Calculated properties

La₈InBi₅ in No. 82 / r²SCAN+rVV10 / La 5d orbital occupancy per atom 2.1 / band center ε_5d − E_F of occupied La states -1.90 eV / La 4f orbital occupancy per atom 0.1 / band center ε_4f − E_F of occupied La states -1.50 eV / In 5s orbital occupancy per atom 1.2 / band center ε_5s − E_F of occupied In states -5.24 eV
BaNiScS3 in P-1 / r2SCAN / Ba 5p orbital occupancy per atom 6.0 / centre of gravity of the occupied Ba 5p states with respect to the top of the valence band -13.37 eV / Ni 3d orbital occupancy per atom 8.7 / centre of gravity of the occupied Ni 3d states with respect to the top of the valence band -1.93 eV / Sc 3d orbital occupancy per atom 1.7 / S 3p orbital occupancy per atom 5.0
LaRuRhSi₂ in No. 119 / r2SCAN / Rh 4d orbital occupancy per atom 8.3 / band center ε_4d − E_F of occupied Rh states -3.30 eV / Si 3p orbital occupancy per atom 2.7 / band center ε_3p − E_F of occupied Si states -3.56 eV
ScZr₂Ni in No. 63 / r2SCAN / Sc 3d orbital occupancy per atom 1.7 / band center ε_3d − E_F of occupied Sc states -1.38 eV / Zr 4d orbital occupancy per atom 3.3 / band center ε_4d − E_F of occupied Zr states -1.49 eV / Ni 3d orbital occupancy per atom 8.8 / band center ε_3d − E_F of occupied Ni states -2.41 eV